DFT results

Ba3 Ca1 Sr2 (Cmmm, no. 65), (100) surface plane, film thickness 13.3 Å
functional: PET-OMAD-S (machine-learned potential)
γ$_{surf}$: 0.25 J/m2

N1 Sc2 Ti1 Zn1 (P4/mmm, no. 123)
functional: GGA-PBEsol
atomic volume: 15.4 Å^3/atom

Al4 In1 La2 Zn3 (P$\bar{4}$m2, no. 115), neutral antisite In on the Zn sublattice (InZn) (4-fold site), 30-atom simulation cell
functional: r2SCAN meta-GGA
remark: doubtful
DOS within ~0.4 eV of E$_F$: 0.244 states/eV per atom

CrRu3 (Imm2), (100) surface, 5.3 Å film
functional: HISS
computed energy band gap: 0.00 eV

galena (lead sulphide), Au-on-Pb substitution (AuPb), substitution level 1/16
functional: HSE06 hybrid DFT
remark: doubtful: it includes the strain energy of another functional's geometry
substitutional energy: 2.28 eV

Ge1 O8 Sc4 (C2/m, no. 12), (100) surface plane, film thickness 10.1 Å
functional: HSE06 hybrid DFT
EA: 3.65 eV

Cr1 Ir2 Rh1 (Amm2, no. 38)
functional: r2SCAN meta-GGA
DOS within ~0.4 eV of E$_F$: 0.899 states/eV per atom
spin polarization near E$_F$: 30.03 %
highest spin moment of any atom: 2.381 μ_B

Ag3 K2 O6 Rb1 (P2/m, no. 10)
functional: HSE06 hybrid DFT
remark: doubtful: it includes the strain energy of another functional's geometry
alloy formation enthalpy from the Pmmm parent compounds RbAgO$_2$ and KAgO$_2$: 1.704 meV atom⁻¹

ordered Mg$_{0.25}$Hg$_{0.75}$Te (Pmn2$_1$, no. 31)
functional: optB88-vdW
computed HOMO-LUMO gap: 0.122 eV

C2 Cr1 Mo3 N2 (P3m1, no. 156)
functional: DFT-LDA
remark: doubtful: it includes the strain energy of another functional's geometry
formation enthalpy: -0.48 eV per atom

ordered Mg$_{0.2}$Hg$_{0.8}$S$_{0.2}$Te$_{0.8}$ (I$\bar{4}$m2, no. 119), (100) surface plane, film thickness 6.8 Å
functional: HSE06 hybrid DFT
γ$_{surf}$: 0.19 J/m2

chalcopyrite copper gallium telluride, Ti-on-Cu substitution (TiCu), substitution level 1/8
functional: HSE06 hybrid DFT
remark: doubtful: the moment doesn't fit the electron count, so bands are partly filled on this k-mesh
computed maximum bandgap in the neighbourhood of the Fermi energy: 1.291 eV
computed HOMO-LUMO gap: 0.000 eV
net spin magnetic moment per cell: 2 μ_B
highest spin moment of any atom: 1.642 μ_B
experimental value: undoped CuGaTe2 (chalcopyrite, I-42d): band gap 1.23 eV

Ba1 Ge2 Ru2 (Fddd, no. 70), neutral Ru interstitial (Ru$_{\mathrm{i}}$), 30-atom simulation cell
functional: HSE06 hybrid DFT
DOS within ~0.4 eV of E$_F$: 0.290 states/eV per atom

Pt4 Rh1 V5 (P4/mmm, no. 123), (101) surface plane, film thickness 10.6 Å
functional: r2SCAN meta-GGA
average nearest-neighbour interatomic distance: 2.526 angstrom
height difference between the highest and lowest nuclei in the film: 10.06 angstrom
shortest nearest-neighbor distance: 2.328 angstrom

Hf1 Ni1 Si3 W1 (Pm, no. 6)
functional: OFR2
DOS within ~0.4 eV of E$_F$: 0.433 states/eV per atom

Au2 Mg1 Sc1 (Fm$\bar{3}$m, no. 225), (110) surface plane, film thickness 7.0 Å
functional: GGA-PBEsol
DOS within ~0.2 eV of E$_F$: 0.554 states/eV per atom